Calculated properties

r²SCAN+rVV10 run on 4H-SiC(0001), with one OH on each top Si atom, aniline adsorbed, 0.98 nm² cell (remark: on the hexagonally stacked one of this polytype's two terraces) finished: shortest nitrogen–hydrogen distance, from the molecule to the surface = 1.82 Å, net Bader charge on the adsorbed molecule = 0.08 e
r²SCAN+rVV10 run on β-Si3N4(0001) with 6.0 OH/nm² and 6.0 NH/nm², bis(dimethylamino)dimethylsilane adsorbed, simulation cell cross-section 1.50 nm² (remark: the slab has a lower form) finished: shortest nitrogen–hydrogen distance, from the molecule to the surface = 1.51 Å, maximum fractional increase in the molecule's Si-N bond length upon adsorption = 4 %, net Bader charge on the adsorbed molecule = 0.13 e
r²SCAN+rVV10 run on wurtzite CoO(0001) with 5.7 bridging OH per nm² (a model of native cobalt oxide), (dimethylamino)trimethylsilane adsorbed, simulation cell cross-section 1.40 nm² finished: shortest nitrogen–hydrogen distance, from the molecule to the surface = 1.92 Å, net Bader charge on the adsorbed molecule = 0.02 e
r²SCAN+rVV10 run on amorphous SiO2 with 4.1 OH per nm², (dimethylamino)dimethyl(3,3,3-trifluoropropyl)silane adsorbed, 1.45 nm² cell (remark: one patch of a glass that a learned potential made; the slab has a lower form) finished: shortest nitrogen–hydrogen distance, from the molecule to the surface = 1.52 Å, maximum fractional increase in the molecule's Si-N bond length upon adsorption = 3 %, net Bader charge on the adsorbed molecule = 0.12 e
r²SCAN+rVV10 run on amorphous HfO2 with 6.7 OH per nm², (diethylamino)trimethylsilane adsorbed, 1.19 nm² cell (remark: one patch of a glass that a learned potential made) finished: shortest nitrogen–hydrogen distance, from the molecule to the surface = 1.87 Å, net Bader charge on the adsorbed molecule = 0.04 e
r²SCAN+rVV10 run on pristine W(110), NH3 adsorbed on a full inhibitor layer of acetic acid (bound by AcOH → C2H3O2* + ½ H2; 7.4 per nm²), simulation cell cross-section 1.48 nm² finished: shortest nitrogen–hydrogen distance, from the molecule to the surface = 2.70 Å, net Bader charge on the adsorbed molecule = 0.01 e